Computed values

compound; symmetry; system; method; remark; result
stannite SnHgCu2S4; -; -; r2SCAN; -; lowest optical phonon frequency at Γ (imaginary shown as negative) 44.48 cm-1
trigonal ScAcTeO6; No. 149; +2% [0001] uniaxial strain; PBEsol+D3(BJ); without LO-TO splitting; highest optical phonon frequency at Γ 679 cm-1
monoclinic Zn2Pb2STe3; No. 6; -; PET-OMat-S (machine-learned potential); -; lowest optical phonon frequency at Γ (imaginary shown as negative) 28.57 cm-1
rhombohedral BiSr2SbO6; No. 148; -; r2SCAN; without LO-TO splitting; highest optical phonon frequency at Γ 684 cm-1
trigonal Sc2S; No. 164; -; PBEsol; -; cell volume per atom 20.0 Å³ per atom
monoclinic Ir2P2TeS; No. 4; -; HSE06; -; formation energy per atom -0.73 eV atom⁻¹
CuSiO3; Pmma; -; PBEsol+DMFT; not the ground state; "largest long-lived d-shell local moment in the paramagnetic state 0.867 μ_B; maximum instantaneous local moment of a d shell 0.942 μ_B"
Ga2TeS; R3m; at 1 GPa; MN12-SX; -; calculated min. direct gap 1.329 eV
trigonal Al2Hg2CaBa; No. 164; -; r2SCAN; -; lowest optical phonon frequency at Γ (imaginary shown as negative) 58.98 cm-1
tetragonal gadolinium oxide fluoride; No. 129; -; SevenNet-0 (machine-learned potential); -; cell volume per atom 12.5 Å³ per atom
tetragonal AlIr2ZrY; No. 119; +1.2% [001] uniaxial strain; r2SCAN; -; "N(E) within ~0.2 eV of EF 0.689 states/eV per atom; strain energy Es 1.288 meV per atom; σ (uniaxial, tension positive) 1.615 GPa"
Sr2ZnSi; Amm2; -; HSE06; -; "shear sound speed (polycrystalline) 2.504 km/s; θD from elastic constants 264.6 K"